Calculated properties

monoclinic potassium hexabromostannate(IV); vdW-DF-C09 (remark: doubtful); harmonic average of the effective mass of holes over crystal directions 4.325 m_0
ordered Si2.5Ge0.5N4 (Pm), (001)-plane biaxial strain: +4.5%, cell clamped out of plane; GFN1-xTB (tight binding); harmonic average of the effective mass of holes over crystal directions 1.872 m_0; strain energy E_s 56.83 meV per atom; average in-plane stress (tensile positive) 15.95 GPa
LaScO3 (I4/mcm); PBE; harmonic average of the effective mass of holes over crystal directions 0.794 m_0
Ta2Re2S5Se3 (Pm); PBE+D3(BJ); harmonic average of the effective mass of holes over crystal directions 0.999 m_0
ClLi4N (R-3m), -1% (0001) biaxial strain; WC (remark: doubtful); harmonic average of the effective mass of holes over crystal directions 0.955 m_0
yttrium orthotantalate (P-4m2); PBE; harmonic average of the effective mass of holes over crystal directions 1.389 m_0
GeHfO8Sn2 (Pm); PBE+U; harmonic average of the effective mass of holes over crystal directions 2.485 m_0
ordered AlP0.75Sb0.25 (Cm), sheared by +2.4% between the [010] and [001] axes; r2SCAN; harmonic average of the effective mass of holes over crystal directions 0.301 m_0; strain energy E_s 2.005 meV per atom; tangential stress 1.189 GPa